First-principles data

exchange reaction Ti(CH3)Cl3(g) + AlH3(g) → TiH(CH3)Cl2(g) + AlH2Cl(g) by collision-limit rate theory on r2SCAN-D4//ωB97X-D3(BJ) (remark: not checked against measurements; no saddle was found, and the real rate may be far lower) → log10 of the upper-bound bimolecular rate constant in cm³/(molecule·s) at 100 °C (high-pressure limit) -12.8, log10 of the upper-bound bimolecular rate constant in cm³/(molecule·s) at 200 °C (high-pressure limit) -11.7, log10 of the upper-bound bimolecular rate constant in cm³/(molecule·s) at 300 °C (high-pressure limit) -11.0, log10 of the upper-bound bimolecular rate constant in cm³/(molecule·s) at 400 °C (high-pressure limit) -10.5
bare Ru(0001), reaction Hf(NEtMe)4 → C12H31HfN4* + H* (by C-H scission; Hf(NEtMe)4 = tetrakis(ethylmethylamido)hafnium) at a full inhibitor layer of pyridine (bound by pyridine → pyridine*; 2.5 per nm²), less one molecule per cell,, 1.57 nm² cell by rev-vdW-DF2//r2SCAN+rVV10 (remark: not checked against measurements) → transition-state energy referenced to the reactants at infinite separation -0.33 eV, transition-state energy relative to the adsorbed state 0.77 eV, change in transition-state energy on inhibition, inhibited minus uninhibited, most favourable site on each surface 2.38 eV, reaction energy before product desorption, relative to the separated reactants -0.79 eV
tantalum metal (Ta) (space group Im-3m, #229), stretched along [210], otherwise unconstrained by DFT (r2SCAN) → separation of the neighboring tantalum atoms pulled apart most under tensile loading to 12.5% strain 3.678 Å, separation of the neighboring tantalum atoms pulled apart most under tensile loading to 15% strain 3.770 Å, separation of the neighboring tantalum atoms pulled apart most under tensile loading to 17.5% strain 3.868 Å, separation of the neighboring tantalum atoms pulled apart most under tensile loading to 18.8% strain 3.923 Å, separation of the neighboring tantalum atoms pulled apart most under tensile loading to 20% strain 3.996 Å
single Ta adatom at a close-packed step on the Mo(110) surface by transition-state theory on r2SCAN+rVV10 (remark: this method missed its lab check on barriers; the slab's magnetism may be an artefact) → per-path rate constant for hopping along the foot of the step at 25 °C 37 s⁻¹, per-path rate constant for hopping along the foot of the step at 100 °C 5400 s⁻¹, per-path rate constant for hopping along the foot of the step at 250 °C 1.5e+06 s⁻¹, per-path rate constant for hopping along the foot of the step at 400 °C 3.6e+07 s⁻¹
α-cristobalite SiO2(101) with 4.9 single silanols per nm², O atom (in C4H9Cl2HfO; bonded to C and Hf; accepting an H bond from O) of the adsorbed product of the step O-HfCl3* + tBuOH → O-HfCl2(OtBu)* + HCl (earlier: HfCl4 binds at O-H and loses Cl as HCl), coverage 0.61 per nm² by r2SCAN+rVV10 (remark: the product may have lower forms) → O-C bond distance 1.45 Å, O-Hf bond distance 1.93 Å, length of the hydrogen bond accepted from oxygen, measured between H and the acceptor 1.76 Å, height along the surface normal, measured from the adsorbate-free slab's topmost heavy atom 1.3 Å
c-silicon, Fe-H pair (Fe_i–H_i), total magnetic moment 2 μB for q = +1 and 3 μB for q = 0, metastable configuration at q = 0 by DD-r2SCAN (remark: other motions may carry the capture; one vibration describes it poorly; the carrier changes its orbital on the way; from an extrapolated curve; such barriers missed their lab check, and real ones can be far lower) → hole capture barrier from Marcus theory (initial charge state 0) 0.06 eV
substrate-free HfO2 film with a thickness of 6 cation layers, cut parallel to the (001) plane of the polar Pca21 crystal, polar c axis, 3 H2O adsorbed on each surface per 26 Å² cell, surfaces labeled by the as-cut polarization by r2SCAN+rVV10 (remark: not checked against measurements; the film left that phase as it relaxed, and what it became depends on the search) → mean Bader charge of H2O bound to no cations (at the polarization's positive face) 0.00 e
SiH2N(CH3)2* dissociation to N(CH3)2* + SiH2* on CoSi2(111)-Si by harmonic transition-state theory on optB88-vdW//rev-vdW-DF2 (remark: the same calculation in rev-vdW-DF2 missed its lab check on barriers) → log10(kf/s⁻¹) at 200 °C 6.0, log10(kf/s⁻¹) at 300 °C 7.3, log10(kf/s⁻¹) at 400 °C 8.2, log10 of the reverse rate constant in s⁻¹ at 300 °C, per site at unit coverages 9.9
CH2C(CH)O* → CH2CO* + CH* on Ir(111) by optB88-vdW//rev-vdW-DF2 (remark: not checked against measurements) → ΔE_rxn (species adsorbed separately) -0.68 eV
B1 magnesia, Ni replacing Mg (NiMg), defects of charge +2 at 1 × 10²⁰ cm⁻³, no scattering by free electrons or holes by PBEsol (partly with r2SCAN force constants) + T-matrix and Boltzmann transport (remark: the same calculation in r2SCAN missed its lab check on dopants that give free carriers; the defect's scattering is probably a little low) → kL (T = 200 K) 65.8 W/m-K, kL (T = 400 K) 33.0 W/m-K, kL (T = 600 K) 21.6 W/m-K
hydrogen interstitial defect in amorphous In-Ga-Zn oxide of metal composition In:Ga:Zn = 1:1:2, total charge -1, hydroxyl with metal–O distances 2.04 Å (Zn), 2.10 Å (Ga), 2.15 Å (Zn), H lying 1.82 Å from the nearest other O by DFT (r2SCAN) (remark: a learned potential made the glass; this method's wavenumbers just missed their lab check) → calculated harmonic O-H stretch frequency 3526 cm^-1, O–H bond length 0.973 Å, Bader atomic charge of H 0.59 e
gas-phase dissociation WO2Me2 → WO2Me + CH3 by ωB97M-V//ωB97X-D3(BJ) (remark: not checked against measurements) → BDE(0 K) 3.55 eV
gaseous IrCp(CO)2, name: dicarbonyl(cyclopentadienyl)iridium by ωB97M-V//ωB97X-D3(BJ) (remark: not checked against measurements) → ionization energy without geometry relaxation 7.66 eV, adiabatic IE 7.36 eV, electron affinity E(optimized neutral) − E(optimized anion) 0.08 eV, anion vertical electron detachment energy (VEDE) 1.23 eV
zinc- and zirconium-codoped wurtzite Al0.75Sc0.25N, with 2.08% and 2.08% of cation sites occupied, respectively, fully relaxed, single Al34Sc12ZrZnN48 SQS by DFT-LDA → low-frequency dielectric constant for E ⊥ c, clamped cell 9.67, ε∥(0) for E ∥ c at fixed strain 12.98
F-terminated wurtzite ZnO(10-10) with 11.9 F/nm², reaction Zn(OiPr)* + F* → Zn vacancy + ZnF(OiPr)(g) at a top Zn atom (originally bonded to 4 F and 1 O), periodic surface cell, 1.34 nm² in area by RPBE//r2SCAN+rVV10 (remark: not checked against measurements; the surface is metastable, as it has a lower form) → ΔE_des of the etch product 1.44 eV
beta-silicon nitride (space group P63/m, #176), Cr replacing Si (CrSi), charge -2, spin 2, about Cs symmetry, nucleus: Si with 4 N at 1.66 to 1.75 Å, 3.01 Å from the atom with the most spin, mean of 2 alike by PBEsol on HSE06 geometries (remark: the isotropic part lacks core polarization) → ²⁹Si isotropic hyperfine coupling constant -9.09 MHz, anisotropic ²⁹Si hyperfine constant b (A∥ = a + 2b) -0.54 MHz